Calculated properties

rev-vdW-DF2 run on F substituting for one Ti atom at a depth of 5.1 Å in Si/Ti-terminated TiSi(210), axes b < c < a, F relaxes off the site finished: height of F above the clean surface's top atoms = -4.19 Å, displacement of F from the lattice site = 1.68 Å, distance from F to the nearest Ti = 2.13 Å, distance from F to the nearest Si = 2.37 Å, Bader charge of F = -0.84 e, largest displacement of a host atom = 0.22 Å
optB88-vdW//rev-vdW-DF2 run on the reaction CCN* → CN* + C* on Ni/Si-terminated NiSi(111) (remark: the same calculation in rev-vdW-DF2 missed its lab check) finished: activation barrier from the adsorbed reactant = 1.99 eV
r2SCAN-D4//ωB97X-D3(BJ) run on gas-phase ligand exchange between SiBr₄ and Al(CH₃)₂Cl to form SiBr₃Cl and Al(CH₃)₂Br (remark: not checked against measurements) finished: activation enthalpy at 298 K (from separated reactants, singlet path) = 58.7 kJ/mol
one-shot HSE06 on r2SCAN+rVV10 orbitals and geometries run on nonpolar o-phase (Pbcn) Hf₀.₅Zr₀.₅O₂ (101) film with 12 layers of metal ions and vacuum on both sides, bare slab with cations ordered in alternating Hf and Zr planes, Miller indices for a 4.9 × 5.7 × 5.2 Å cell (remark: not checked against measurements; the k-mesh can miss a band edge) finished: ionisation energy (face with the higher vacuum level) = 7.61 eV, ionisation energy (face with the lower vacuum level) = 7.54 eV, electron affinity (face with the higher vacuum level) = 2.05 eV, electron affinity (face with the lower vacuum level) = 1.98 eV, calculated band gap (counting any surface states) = 5.56 eV
r2SCAN+rVV10 run on atomic H adsorbed on Ge(100)-(2×1), with one OH and one H on each dimer, and every OH on the same side of the row, surface coverage 0.78 /nm² (remark: not checked against measurements; at best metastable, as a reacted form is lower in r2SCAN+rVV10; a bond of the surface opens) finished: adsorption energy (negative if bound) = -1.50 eV, adsorption energy (against half a free H2 molecule) = 0.83 eV
r2SCAN ΔSCF run on In-Zn-O in the amorphous phase (In:Zn at. ratio 2:1), In atom (neighbours O at 2.09, 2.11, 2.13 and 2.58 Å; H at 1.88 Å; nearest metal In at 3.37 Å; 1.88 Å from the defect) at an O vacancy holding one H (charge +1; as H on metal; the missing O was bonded to 3 In; nearest metals In at 2.0 Å, In at 2.1 Å, In at 2.8 Å, In at 3.3 Å and In at 3.7 Å) (remark: not checked against measurements; a learned potential made the glass; without the cell's charged background, about 0.2 eV higher per unit of positive charge) finished: core-level In 3d binding-energy shift (relative to its element's mean in the defect-free film) = 0.51 eV
a collision-limit estimate on CCSD(T)//PBE0-D3(BJ) with Lindemann falloff run on the gas-phase reaction Zn(C2H5)(acac) → Zn(C2H5) + acac, acac: acetylacetonate (remark: not checked against measurements) finished: log10 of an upper bound on the rate constant in s⁻¹ (300 °C, in 100 Pa of N2) = -17.9
PBEsol on HSE06 geometries run on InGaZnO₄ (IGZO) (P2/m), vacancy–tin complex (Vac_In–Sn_In), Ga and Zn ordered in rows, charge -1, spin 1/2, on the In site with 6 O at a mean 2.19 Å and the In site with 6 O at a mean 2.19 Å, about C1 symmetry, nucleus: Ga with 5 O at 1.87 to 2.16 Å, 4.8 Å from the atom with the most spin (remark: the isotropic part lacks core polarization) finished: isotropic ⁶⁹Ga hyperfine coupling a = -9.29 MHz, axial ⁶⁹Ga hyperfine coupling b (A∥ = a + 2b) = 0.40 MHz